Simulation summary

With DD-RSH-CAM, we obtain for the Ca<sub>Y</sub> defect in trigonal YOF (remark: this charge state isn't settled) a distance between Ca and its nearest neighbor F in the +3 charge state of 2.17 Å and a Δr(Ca) from the lattice site, q = +3 of 0.57 Å.